Calculations on rhombohedral CoRu₃Ta₂ [R-3m, no. 166] with PET-OMat-S (machine-learned potential) (remark: doubtful: the cell and its end members may not have kept one structure) yield a mixing enthalpy with respect to Fd-3m TaCo₂ and Fd-3m TaRu₂ of -12.33 meV/atom.

Calculations on rhombohedral Co₃RuTa₂ [R-3m, no. 166] with r2SCAN (remark: doubtful: it includes the strain energy of another functional's geometry) yield a mixing enthalpy with respect to Fd-3m TaCo₂ and Fd-3m TaRu₂ of -33.52 meV/atom.